First-principles data

## a shorted capacitor of polar (Pca21) Hf0.5Zr0.5O2 (001) between W(110) electrodes, 8 cation planes thick, ordered alloy, bcc W strained to fit the film, abrupt single-domain model, polarization counted from cubic fluorite, with Mo in place of the metal of the electrode's first plane at its top interface, at the bottom electrode
RPBE on r2SCAN+rVV10 geometries results
remark: the same calculation in r2SCAN+rVV10 missed its lab check; includes any change in the interface's bonding
ΔΦ_B for electrons (P away from electrode − P toward electrode): -0.49 eV

## a shorted capacitor of polar (Pca21) Hf0.5Zr0.5O2 (001) between Ti-ended TiN(111) electrodes, 8 cation planes thick, ordered alloy, rock-salt TiN strained to fit the film, abrupt single-domain model, polarization counted from cubic fluorite, with Ta in place of the metal of the electrode's first plane at its top interface, at the top electrode
RPBE on r2SCAN+rVV10 geometries results
remark: the same calculation in r2SCAN+rVV10 missed its lab check; includes any change in the interface's bonding
ΔΦ_B for electrons (P away from electrode − P toward electrode): -0.31 eV

## short-circuited CoSi2/o-Hf0.5Zr0.5O2/CoSi2 heterostructure (polar Pca2_1 phase, Si-terminated electrodes, all layers (001)-oriented), 8 cation planes thick, ordered alloy, fluorite-type CoSi2 strained to fit the film, abrupt single-domain model, polarization counted from cubic fluorite, with 1/2 O added and 1/2 H added for each outermost cation at its top interface, at the top electrode
PBEsol on r2SCAN+rVV10 geometries results
remark: the same calculation in r2SCAN+rVV10 missed its lab check; the electrode is strained by up to 5.1%; an electrode reconstructed; electrons in the film probably pin an interface's barrier; includes any change in the interface's bonding
ΔΦ_B for electrons (P away from electrode − P toward electrode): 1.69 eV

## shorted capacitor of wurtzite Al0.67Sc0.33N (0001) on Mo(110) and under Ti-ended TiN(111), 8 cation planes thick, ordered alloy with zigzag chains of the rarer cation, bcc Mo and rock-salt TiN strained to fit the film, abrupt single-domain model, at the bottom electrode
LDA on r2SCAN+rVV10 geometries results
remark: the same calculation in r2SCAN+rVV10 missed its lab check; the top electrode is strained by up to 5.6%; includes any change in the interface's bonding
ΔΦ_B for electrons (P away from electrode − P toward electrode): -0.29 eV

## MFM capacitor at V = 0 (film: Pca21 ZrO2 (001), both electrodes: Cu (111)), t_FE = 8 cation layers, Cu (fcc) strained to the FE, abrupt interfaces, single domain, P referenced to Fm-3m fluorite
LDA on r2SCAN+rVV10 geometries results
remark: the same calculation in r2SCAN+rVV10 missed its lab check; includes any change in the interface's bonding
ΔΦ_B for electrons (P away from electrode − P toward electrode): -0.66 eV

## a shorted capacitor of polar (Pca21) HfO2 (001) between W(110) electrodes, 8 cation planes thick, bcc W strained to fit the film, abrupt single-domain model, polarization counted from cubic fluorite, with 1/2 O added for each outermost cation at its top interface, at the bottom electrode
PBEsol on r2SCAN+rVV10 geometries results
remark: the same calculation in r2SCAN+rVV10 missed its lab check; includes any change in the interface's bonding
ΔΦ_B for electrons (P away from electrode − P toward electrode): -0.46 eV

## (0001)-oriented wurtzite AlN between shorted (111)-oriented platinum electrodes, 8 cation planes thick, fcc Pt strained to fit the film, single domain, with 1/3 O added for each outermost cation at its top interface, at the bottom electrode
PBEsol with a finer k-mesh on r2SCAN+rVV10 geometries results
remark: the same calculation in r2SCAN+rVV10 missed its lab check; an electrode reconstructed; an interface reacted; includes any change in the interface's bonding
ΔΦ_B for electrons (P away from electrode − P toward electrode): -0.02 eV

## metal-ferroelectric-metal stack of (111)-oriented Pca2_1 Hf0.5Zr0.5O2 and Pt(111) electrodes at zero bias, 6 cation planes thick, ordered alloy, fcc Pt strained to fit the film, abrupt single-domain model, polarization counted from cubic fluorite, with Si in place of all the outermost cations at its top interface, at the bottom electrode
PBEsol on r2SCAN+rVV10 geometries results
remark: the same calculation in r2SCAN+rVV10 missed its lab check; an electrode reconstructed; rough, as the potential in the film isn't linear; includes any change in the interface's bonding
ΔΦ_B for electrons (P away from electrode − P toward electrode): -0.21 eV

## a shorted capacitor of polar (Pca21) HfO2 (111) between Ru(0001) electrodes, 10 cation planes thick, hcp Ru strained to fit the film, abrupt single-domain model, polarization counted from cubic fluorite
PBEsol on r2SCAN+rVV10 geometries results
remark: the same calculation in r2SCAN+rVV10 missed its lab check; includes any change in the interface's bonding
ΔΦ_B for electrons (P away from electrode − P toward electrode): -0.26 eV

## a shorted capacitor of wurtzite Al0.86B0.14N (0001) between N-ended MoN(0001) electrodes, 8 cation planes thick, ordered alloy with zigzag chains of the rarer cation, NiAs-type MoN strained to fit the film, abrupt single-domain model
PBEsol on r2SCAN+rVV10 geometries results
remark: the same calculation in r2SCAN+rVV10 missed its lab check; the electrode is strained by up to 6.4%; an electrode reconstructed; sensitive to spin; includes any change in the interface's bonding
ΔΦ_B for electrons (P away from electrode − P toward electrode): 1.36 eV

## MFM capacitor at V = 0 (film: Pca21 Hf0.5Zr0.5O2 (001), both electrodes: Mo (110)), 8 cation layers thick, ordered alloy under +1% biaxial strain, bcc Mo strained to match the film, abrupt interfaces, single domain, polarization relative to cubic fluorite
PBEsol with a finer k-mesh on r2SCAN+rVV10 geometries results
remark: the same calculation in r2SCAN+rVV10 missed its lab check; includes any change in the interface's bonding
ΔΦ_B for electrons (P away from electrode − P toward electrode): 0.16 eV

## a shorted capacitor of polar (Pca21) Hf0.5Zr0.5O2 (001) between O-ended IrO2(100) electrodes, 8 cation planes thick, ordered alloy, rutile IrO2 strained to fit the film, abrupt single-domain model, polarization counted from cubic fluorite, with 1/2 O added and 1/2 H added for each outermost cation at its top interface, at the bottom electrode
TASK on r2SCAN+rVV10 geometries results
remark: the same calculation in r2SCAN+rVV10 missed its lab check; sensitive to spin; includes any change in the interface's bonding
ΔΦ_B for electrons (P away from electrode − P toward electrode): 2.12 eV

## MFM capacitor at V = 0 (film: Pca21 HfO2 (001), both electrodes: Mo (110)), 8 cation planes thick, bcc Mo strained to fit the film, abrupt single-domain model, polarization counted from cubic fluorite, with 1/2 O added for each outermost cation at its top interface, at the top electrode
TASK on r2SCAN+rVV10 geometries results
remark: the same calculation in r2SCAN+rVV10 missed its lab check; includes any change in the interface's bonding
ΔΦ_B for electrons (P away from electrode − P toward electrode): 0.16 eV

## (0001)-oriented wurtzite Al0.67Sc0.33N between shorted (110)-oriented molybdenum electrodes, 8 cation planes thick, ordered alloy with zigzag chains of the rarer cation, bcc Mo strained to fit the film, abrupt single-domain model, with 1/3 N removed and 1/3 O added for each outermost cation at its top interface, at the bottom electrode
LDA on r2SCAN+rVV10 geometries results
remark: the same calculation in r2SCAN+rVV10 missed its lab check; includes any change in the interface's bonding
ΔΦ_B for electrons (P away from electrode − P toward electrode): -0.37 eV

## MFM capacitor at V = 0 (film: Pca21 ZrO2 (111), both electrodes: Ru (0001)), 8 cation layers thick, hcp Ru strained to match the film, abrupt interfaces, single domain, polarization relative to cubic fluorite
TASK on r2SCAN+rVV10 geometries results
remark: the same calculation in r2SCAN+rVV10 missed its lab check; includes any change in the interface's bonding
ΔΦ_B for electrons (P away from electrode − P toward electrode): -0.28 eV

## shorted MIM structure with ruthenium-terminated RuAl(001) plates and a (001)-oriented P4mm PbTiO3 insulator, 16 cation planes thick, ending in TiO2 below and PbO above, CsCl-type RuAl strained to fit the film, abrupt single-domain model, at the bottom electrode
LDA on r2SCAN+rVV10 geometries results
remark: the same calculation in r2SCAN+rVV10 missed its lab check; the electrode is strained by up to 8.0%; carriers spilled into the film in r2SCAN+rVV10, so barriers and fields reflect a pinned band edge, not the interface; includes any change in the interface's bonding
ΔΦ_B for electrons (P away from electrode − P toward electrode): 0.78 eV

## a shorted capacitor of wurtzite Al0.67Sc0.33N (0001) on W(110) and under Al(111), 8 cation planes thick, ordered alloy with zigzag chains of the rarer cation, bcc W and fcc Al strained to fit the film, abrupt single-domain model, at the bottom electrode
PBEsol with a finer k-mesh on r2SCAN+rVV10 geometries results
remark: the same calculation in r2SCAN+rVV10 missed its lab check; an electrode reconstructed; includes any change in the interface's bonding
ΔΦ_B for electrons (P away from electrode − P toward electrode): -0.54 eV

## a shorted capacitor of wurtzite Al0.75Y0.25N (0001) between Ta-ended TaC(111) electrodes, 8 cation planes thick, ordered alloy with zigzag chains of the rarer cation, rock-salt TaC strained to fit the film, abrupt single-domain model
r2SCAN+rVV10 results
remark: this method missed its lab check; the electrode is strained by up to 6.2%; includes any change in the interface's bonding
ΔΦ_B for electrons (P away from electrode − P toward electrode): -0.28 eV
effective electrode screening length (λ_eff): -0.011 Å

## a shorted capacitor of wurtzite Al0.67Sc0.33N (0001) on Pt(111) and under Au(111), 8 cation planes thick, ordered alloy with zigzag chains of the rarer cation, fcc Pt and fcc Au strained to fit the film, abrupt single-domain model, at the bottom electrode
r2SCAN+rVV10 results
remark: this method missed its lab check; includes any change in the interface's bonding
ΔΦ_B for electrons (P away from electrode − P toward electrode): -0.35 eV
effective electrode screening length (λ_eff): -0.015 Å